With r²SCAN, we obtain for tetragonal La2AgZn4Ge3 in P-4m2 a bare Drude plasma energy of 2.97 eV, a minimum principal-axis bare plasma energy ħω_p,min of 1.36 eV, an energy of the lowest plasmon mode of 13.28 eV, a solar energy absorption of an opaque layer of 44 %, a T_vis of a 10 nm film of 18 % and a spectral width of the hyperbolic regime of 0.00 eV.